* the reaction Mo(CH2CHCH2)Cp(CO)2* → MoCp(CO)2* + CH2CHCH2* on Mo(110) precovered with 9.1 CO per nm², 1.75 nm² cell: r²SCAN+rVV10//rev-vdW-DF2 (remark: the same calculation in rev-vdW-DF2 missed its lab check on clean surfaces' barriers; the barrier may be far too high, as the path may not begin at the reactant's lowest pose; any barrier to entering the layer is left out) transition-state energy relative to the gas-phase reactant -2.30 eV
* GaN, Moᵢ, charge +3, spin 3/2, about Cs symmetry, nucleus: Ga with 4 N at 1.82 to 2.21 Å, 1 Mo at 2.48 Å and 1 Ga at 2.62 Å, 2.48 Å from the atom with the most spin: HSE06 nuclear quadrupole coupling constant (NQCC) of gallium-69 -62.1 MHz, η 0.62, N↑ − N↓ in the atom's Voronoi cell 0.042 electrons, local s-channel spin population (PAW-sphere projection) -0.003 electrons, local p-channel spin population (PAW-sphere projection) 0.010 electrons, d-orbital spin population in the atom's PAW sphere 0.016 electrons